gas-phase dissociative ionization e⁻ + SiMe2(NiPr2) → SiMe2 + NiPr2⁺ (rearranged) + 2 e⁻ by r²SCAN-D4//ωB97X-D3(BJ) (remark: not checked against measurements) → thermochemical threshold at 0 K 8.10 eV
cubic GaP, point defect Ge_P, most stable configuration of each charge state by DD-r²SCAN (remark: not checked against measurements) → relaxation volume of the defect with charge 0 6.2 Å3, biaxial strain coefficient of the formation energy, (001) plane, tensile strain positive, charge state q = 0 -40 meV/%, lowest slope of formation energy vs. tensile strain among defect orientations, uniaxial stress along [110], charge 0 -40 meV/%, strain derivative of the defect formation energy for uniaxial stress along [110] (tensile strain positive), charge state 0, maximum over defect orientations 1 meV/%
antipolar orthorhombic Pbca ZrO2 with a cerium cation fraction of 6.25%, epitaxial constraint: polar phase (111), biaxial strain +2%, orientation of lowest energy for this phase, 1 SQS, Zr30Ce2O64 by r²SCAN+rVV10 → average volume per cation 34.96 Å3, in-plane film stress, averaged over the two in-plane directions (tensile > 0) 7.4 GPa
amorphous InGaZnO4 with a low mass density of 4.75 g cm⁻³, O atom (bonded to 1 Ga and 2 Zn; to 1 In, 1 Ga and 2 Zn without the defect; 3.35 Å from the defect) at interstitial H (charge -1; as a hydroxyl; nearest metals Zn at 2.4 Å, In at 2.7 Å, In at 2.8 Å, Zn at 2.9 Å and In at 2.9 Å) by r2SCAN (remark: not checked against measurements; a learned potential made the glass; metals trap two of the electrons, and in HSE06 such forms are almost never as stable as charge +1; includes a lasting rearrangement of the glass; without the cell's charged background, about 0.2 eV higher per unit of positive charge; with the core hole its sign may differ) → initial-state chemical shift of the O 1s binding energy from its mean in the defect-free film 0.36 eV, ΔEB(O 1s, initial state) with respect to the same site in the defect-free cell 0.02 eV
gas-phase dissociation InCpCl2 → InCl2 + Cp by PBE0-D3(BJ)//ωB97X-D3(BJ) (remark: not checked against measurements) → bond cleavage energy at 0 K 2.13 eV
an extra Al atom in hydrogenated amorphous silicon, with 10% H, charge +1, Fermi level at mid-gap, mean over cells' lowest sites by DD-PBE0 on r²SCAN geometries (remark: not checked against measurements; a learned potential made the glass; the glass settled further in some cells) → solution energy relative to a free Al atom -3.41 eV
bare TiN(100), reaction HexSH → C6H13S* + H* (by S-H scission, with the H going to the surface's N; HexSH = hexanethiol), 1.16 nm² cell by optB88-vdW//r²SCAN+rVV10 (remark: r2SCAN+rVV10 missed its lab check on barriers) → transition-state energy relative to the separated reactants -1.00 eV
atomic B adlayer on Ni(111), A = 0.85 nm² by rev-vdW-DF2 (remark: the surface itself rearranges; may be far too high, as forms that rebuild the surface were set aside; the thin slab's top layer has slid) → eΦ at an adsorbate coverage of 15.3 per nm² 5.26 eV, average Bader charge per adsorbate at a coverage of 15.3 nm⁻² -0.09 e
self-trapped holes (a peroxide at charge +2) in amorphous In-Ga-Zn oxide (In:Ga:Zn = 1:3:6), on atoms within a few Å of an O site at the top of the valence band, originally bonded to Zn at 1.83 Å, Zn at 1.84 Å, Zn at 1.89 Å by DD-PBE0 (remark: a learned potential made the glass; not checked against measurements, and a related check on crystals missed; one site in one model) → (+2/0) defect level below the bottom of the conduction band 2.73 eV, (+2/0) defect level above the top of the valence band 1.07 eV
polar orthorhombic (Pca21) HfO2 with Al on 6.25% of the cation sites and F on 3.12% of the anion sites, fully relaxed, single Hf30Al2O62F2 SQS by HSE06 (remark: not checked against measurements) → unit-cell edge length a 5.259 Å, b-axis lattice constant 5.014 Å, c-axis length 5.052 Å
O at an interstitial site of the asymmetric 31° (-5 -3 4)/(-3 2 1) grain boundary in θ-CuAl2, site no. 2 of 88 in order of increasing energy from a machine-learning potential, 0.91 solutes per nm² by r2SCAN → minimum O-Al distance 1.86 Å, Voronoi polyhedron volume of the O impurity 10.6 Å3
breaking of the P–O linkage by the OH⁻ ion in water for phosphosilicate glass modeled as the PO(OH)2-OPO(OH)2 cluster, extra explicit waters: 3, etchant: 1 M, mechanism: direct (no adduct), path: alternative to the lowest found by ωB97M-V/C-PCM//B3LYP-D4 (remark: this method missed its lab check) → Gibbs energy of activation at 25 °C taken as the largest increase from the reactants or any preceding minimum 117.0 kJ/mol
amorphous In-Ga-Zn oxide (In:Ga:Zn = 4:2:3), In atom (neighbours O at 2.06, 2.06, 2.07 and 2.07 Å; nearest metal Ga at 3.18 Å; 4.78 Å from the defect) at an O vacancy (charge +1; the missing O was bonded to 1 In, 1 Ga and 1 Zn; nearest metals Ga at 1.9 Å, Zn at 2.3 Å, In at 2.6 Å, Zn at 3.0 Å and In at 3.5 Å) by LAK on r²SCAN geometries (remark: a learned potential made the glass; it may ionize in a larger cell; this form is never the stable one in HSE06) → spin-up minus spin-down s-electron count in the atomic PAW sphere 0.004 electrons, atomic p spin population (PAW sphere) 0.001 electrons, d-orbital spin population in the atom's PAW sphere 0.000 electrons
isolated system of one neutral lithium atom and one neutral scandium atom, lowest of the calculated electronic states by scalar-relativistic r²SCAN → highest occupied molecular orbital (HOMO) energy at r = 0.07 Å -3.66 eV, highest occupied molecular orbital (HOMO) energy at r = 0.1 Å -3.83 eV, highest occupied molecular orbital (HOMO) energy at r = 0.125 Å -3.30 eV, highest occupied molecular orbital (HOMO) energy at r = 0.15 Å -2.80 eV, highest occupied molecular orbital (HOMO) energy at r = 0.2 Å -2.96 eV, highest occupied molecular orbital (HOMO) energy at r = 0.25 Å -3.33 eV
bare C54-TiSi2(001), C atom (in C6H7; bonded to 3 C, and to Ti of the surface) of reacted Pt(MeCp)Me3 (split into C3H9Pt (on Si and Ti) and C6H7 (on Ti)), coverage 0.64 per nm² by RPBE ΔSCF on r²SCAN+rVV10 geometries (remark: not checked against measurements; the thin slab distorts; the surface is metastable, as it has a lower form; other products may be lower) → core-level C 1s binding-energy shift (relative to C bonded to 3 C and Pt in gaseous Pt(MeCp)Me3, after adding the adsorbate-free surface's work function) -2.14 eV
β-Si3N4, point defect O_N, N site at Wyckoff 2c (3-fold axis), q = -1, without phonon–carrier scattering, defect density 1e20 cm⁻³ by PBEsol (partly with r²SCAN force constants) + T-matrix and Boltzmann transport (remark: the same calculation in r2SCAN missed its lab check on dopants that give free carriers; the defect's scattering is probably a little low; this method makes the pure crystal's conductivity far too high) → mean phonon-defect scattering rate τ⁻¹ at a frequency of 2 THz 0.63 ns⁻¹, mean phonon-defect scattering rate τ⁻¹ at a frequency of 3 THz 6.7 ns⁻¹, mean phonon-defect scattering rate τ⁻¹ at a frequency of 4 THz 9.0 ns⁻¹, mean phonon-defect scattering rate τ⁻¹ at a frequency of 6 THz 150 ns⁻¹, mean phonon-defect scattering rate τ⁻¹ at a frequency of 8 THz 140 ns⁻¹, mean phonon-defect scattering rate τ⁻¹ at a frequency of 12 THz 130 ns⁻¹